Calculated properties

With GGA-PBEsol, we obtain for FrRbAg2Te2 (P-3m1) a Debye temperature derived from elastic moduli of 158.7 K. Calculations on TaNb$_6$Pd (No. 200) with r²SCAN yield a DOS near E$_F$ (about ±0.2 eV) of 1.322 states/eV per atom. Calculations on NaGaAs (C2/m) with M06-SX yield a cell volume per atom of 23.0 Å³ per atom. Calculations on RuIr (No. 187) with LDA+SOC yield an enthalpy of formation of -0.03 eV atom⁻¹. With GGA-PBEsol, we obtain for Zn5S3SeTe (R3m) (+1.5% biaxial strain in the (10-10) plane) (remark: without LO-TO splitting) a top zone-centre optical mode of 322 1/cm. With LDA, we obtain for Ti$_3$C$_2$N (No. 164) (in the Zr$_3$C$_2$N lattice) a theoretical E$_{gap}$ of 0.00 eV. Calculations on NaCdTeI (No. 160) with GGA-PBEsol (remark: doubtful: the cell is unstable against strain in DFT) yield a C$_{11}$ of 10.92 GPa, a C$_{12}$ of 51.34 GPa, a C$_{13}$ of 14.25 GPa, a C$_{33}$ of 34.66 GPa and a C$_{44}$ of -8.17 GPa. Calculations on HfAgZn (No. 187) with GGA-PBEsol yield a mass per unit volume of 11.47 g/cm^3, a mean NN distance of 2.699 Å, a lattice parameter along the a axis of 4.526 Å, a unit-cell parameter c of 2.871 Å and an avg. NN distance at the Ag site (3 neighbors) of 2.613 Å. Calculations on Ti$_6$InGaN$_2$ (No. 225) with HISS yield a theoretical E$_{gap}$ of 0.00 eV. With GGA-PBEsol, we obtain for VRuCoSi$_3$ (No. 160) (at 6 GPa) a lowest zone-center optical phonon frequency (negative if imaginary) of 156.4 1/cm. With SevenNet-l3i5 (machine-learned potential), we obtain for Ba$_2$Ga$_2$O$_5$ (No. 12) a Hill-averaged shear modulus G$_H$ of 43.14 GPa, a VRH Young's modulus of 110.8 GPa, an isotropic Poisson ratio (VRH) of 0.285, a v$_L$ (polycrystal) of 4.958 km s⁻¹, a shear sound speed (polycrystalline) of 2.721 km s⁻¹ and a Debye temperature derived from elastic moduli of 361.1 K. With HSE06, we obtain for MgInAlSeS3 (P1) a theoretical E$_{gap}$ of 3.26 eV. With r²SCAN, we obtain for MgCdS$_2$ (No. 156) (-1% uniaxial deformation along [1$\bar{1}$00]) a lattice parameter along the a axis of 4.065 Å, a unit-cell parameter c of 6.643 Å, a mass per unit volume of 3.483 g/cm^3, a mean NN distance of 2.472 Å, a minimum first-shell distance around Mg of 2.448 Å and a longest Mg bond length in the first coordination shell of 2.467 Å. Calculations on Al$_2$PAs (No. 160) with GGA-PBEsol yield a lowest zone-center optical phonon frequency (negative if imaginary) of 85.50 1/cm, an average electronic part of the relative permittivity of 8.930, a long-wavelength refractive index n$_∞$ averaged over polarisation directions of 2.988 and an optical anisotropy Δn (n$_e$ − n$_o$) of 0.001. With HSE06, we obtain for Mo$_2$Al$_3$ (No. 12) a Debye temperature derived from elastic moduli of 521.2 K. Calculations on lithium niobate-type zinc metagermanate (applied [1$\bar{1}$00]–[11$\bar{2}$0] shear of +1.8%) with HSE06 yield a theoretical smallest valence-to-conduction band gap at the same k-point of 3.659 eV. Calculations on NaSr$_2$AcTe$_3$Se (No. 6) with r²SCAN yield an effective mass of electrons of 0.43 m_0. With GGA-PBEsol, we obtain for NaLi$_2$LaBi$_2$ (No. 164) a bulk modulus B of 37 GPa. Calculations on In6BiSbTe4 (C2/m) with GGA-PBEsol yield an avg. distance from Sb to its 6 NNs of 2.998 Å and an avg. distance from Bi to its 6 NNs of 3.065 Å. With r²SCAN, we obtain for ZnCrF$_6$ (No. 148) an enthalpy of formation of -2.69 eV atom⁻¹. With r²SCAN, we obtain for SrRu$_2$S$_4$O$_2$ (No. 5) ((001) biaxial strain, ε = -1%) a theoretical E$_{gap}$ of 0.00 eV. With GGA-PBEsol, we obtain for aluminium vanadate (No. 216) (remark: without LO-TO splitting) a top zone-centre optical mode of 1038 1/cm. Calculations on Ca2MgTeO6 (C2/m) with MACE-MPA-0+D3(BJ) (machine-learned potential) yield a bulk modulus B of 139 GPa. Calculations on Pb$_3$Hg$_2$SeTe$_4$ (No. 166) with GGA-PBEsol yield a C$_{44}$ of 10.50 GPa, an isotropic Poisson ratio (VRH) of 0.396, a v$_L$ (polycrystal) of 2.703 km s⁻¹, a shear sound speed (polycrystalline) of 1.123 km s⁻¹ and a Debye temperature derived from elastic moduli of 122.1 K. With WC, we obtain for PbCd$_2$SeS$_2$ (No. 8) a theoretical E$_{gap}$ of 1.70 eV. Calculations on Pb2ZnO3 (Immm) with r²SCAN yield a hole effective mass (harmonic mean over directions) of 0.319 m_0. With DD-PBE0, we obtain for RbScTe2 (P63/mmc) a theoretical smallest valence-to-conduction band gap at the same k-point of 2.132 eV. With EV93, we obtain for CsYS$_2$O$_8$ (No. 164) (remark: doubtful) a hole effective mass (harmonic mean over directions) of 4.429 m_0. With PET-MAD-S 1.6 (machine-learned potential), we obtain for Sn$_2$S$_3$Se (No. 46) ((001) biaxial strain, ε = -2%) an energy relative to the unstrained structure of 6.004 meV/atom and an average in-plane normal stress (+ tensile, − compressive) of -1.998 GPa. With r²SCAN+D3(BJ)-ATM, we obtain for Ca$_5$Se$_4$Te (No. 87) ((001) biaxial strain, ε = -1%) a cell volume per atom of 26.5 Å³ per atom. With HSE06, we obtain for Ga$_2$Al$_2$AsSb$_3$ (No. 156) ((11$\bar{2}$0) biaxial strain, ε = -1%) an energy relative to the unstrained structure of 2.173 meV/atom and an average in-plane normal stress (+ tensile, − compressive) of -1.268 GPa. With r²SCAN, we obtain for BaMg$_2$O$_3$ (No. 71) (remark: without LO-TO splitting) a top zone-centre optical mode of 532 1/cm.